Calculations on SnSrCs$_{2}$Cl$_{6}$ in Fm$\bar{3}$m with vdW-DF3-opt2 yield a calculated E$_{g}$ of 3.5 eV.

Calculations on Ca$_{2}$CdMgO$_{4}$ in R3m with HISS yield a calculated E$_{g}$ of 3.7 eV.

Calculations on NaO$_{2}$Cl in C2/c with DD-RSH-CAM yield a calculated E$_{g}$ of 7.3 eV.

With r2SCAN+SOC, we obtain for sodium yttrium oxide in P6$_{3}$/mmc (under uniaxial strain of +2% in the [11$\bar{2}$0] direction, other dimensions fixed) a calculated E$_{g}$ of 4.5 eV.

Calculations on Al$_{2}$BP$_{3}$ in P3m1 (under uniaxial strain of +2% in the [0001] direction) with WC yield a calculated E$_{g}$ of 0.7 eV.

Calculations on WVSiGe3 in Amm2 with PBEsol+DMFT yield a calculated E$_{g}$ of 0.0 eV.

With hybrid DFT (HSE06), we obtain for strontium scandate in Ama2 (+0.5% (010) biaxial strain) a calculated E$_{g}$ of 4.9 eV.

With hybrid DFT (HSE06), we obtain for SrLaZr2O6 in I-42m a calculated E$_{g}$ of 0.0 eV.

With ωB97X, we obtain for B$_{2}$NAs in P$\bar{4}$m2 a calculated E$_{g}$ of 5.6 eV.

Calculations on AlCuNiTi in F$\bar{4}$3m (-1% (001) biaxial strain) with vdW-DF-C09 yield a calculated E$_{g}$ of 0.0 eV.

Calculations on rock-salt chromium monocarbide with HISS yield a calculated E$_{g}$ of 0.0 eV.

Calculations on PtMn$_{3}$C in P$\bar{4}$m2 (in the unit cell of Mn$_{3}$PtN) with hybrid DFT (HSE06) (remark: doubtful) yield a calculated E$_{g}$ of 0.0 eV.

Calculations on Zn$_{2}$Ni$_{3}$CoSc$_{6}$ in I4mm (-0.8% (001) biaxial strain) with hybrid DFT (HSE06) yield a calculated E$_{g}$ of 0.0 eV.

With r2SCAN+SOC, we obtain for MoK$_{2}$Cl$_{4}$Br$_{2}$ in I4/mmm a calculated E$_{g}$ of 0.0 eV.

Calculations on CdZrO3 in Pnma (on the lattice of CaZrO3) with hybrid DFT (HSE06) yield a calculated E$_{g}$ of 4.0 eV.

With GW (G0W0@HSE06), we obtain for VGaBa$_{2}$O$_{6}$ in Fm$\bar{3}$m a calculated E$_{g}$ of 3.0 eV.